Calculations on monoclinic ordered Ba2Zn0.75Cd0.25 (space group #12) with PET-MAD-S 1.6 (machine-learned potential) yield a polycrystalline transverse sound velocity of 1.467 km s⁻¹ and a Debye temperature from elastic constants of 137.2 K. With SevenNet-0 (machine-learned potential), we obtain for monoclinic ordered SrTe0.4S0.4Se0.2 (space group #12) a polycrystalline transverse sound velocity of 2.160 km s⁻¹ and a Debye temperature from elastic constants of 224.2 K. With PBEsol, we obtain for Fe2Co3Ge (space group P-3m1) a polycrystalline transverse sound velocity of 3.130 km s⁻¹ and a Debye temperature from elastic constants of 466.5 K. With PBEsol, we obtain for triclinic CuHg2As2O8 (space group #2) a polycrystalline transverse sound velocity of 1.541 km s⁻¹ and a Debye temperature from elastic constants of 210.2 K. With PBEsol, we obtain for monoclinic SnSi5 (space group #12) a polycrystalline transverse sound velocity of 3.971 km s⁻¹ and a Debye temperature from elastic constants of 467.0 K. Calculations on monoclinic Nb2NiPt3 (space group #5) with r2SCAN yield a polycrystalline transverse sound velocity of 2.567 km s⁻¹ and a Debye temperature from elastic constants of 346.0 K. Calculations on triclinic Mg2SnPbPAs3 (space group #1) with PBEsol yield a polycrystalline transverse sound velocity of 2.075 km s⁻¹ and a Debye temperature from elastic constants of 229.1 K. Calculations on orthorhombic Zr6Ag3AlIn2 (space group #65) with PET-MAD-S 1.6 (machine-learned potential) yield a polycrystalline transverse sound velocity of 1.952 km s⁻¹ and a Debye temperature from elastic constants of 239.8 K. Calculations on LaY3Sb2Se2 (space group Pm) with PET-OMat-S (machine-learned potential) yield a polycrystalline transverse sound velocity of 2.366 km s⁻¹ and a Debye temperature from elastic constants of 258.0 K. Calculations on tetragonal Hf5ScRu4Ga2 (space group #139) with PET-OMat-S (machine-learned potential) yield a polycrystalline transverse sound velocity of 2.369 km s⁻¹ and a Debye temperature from elastic constants of 303.7 K. With LDA, we obtain for cubic Sc4Cu3Ag (space group #229) a polycrystalline transverse sound velocity of 2.621 km s⁻¹ and a Debye temperature from elastic constants of 342.8 K. Calculations on tetragonal BaPbF4 (space group #123) with PBEsol yield a polycrystalline transverse sound velocity of 1.955 km s⁻¹ and a Debye temperature from elastic constants of 248.7 K.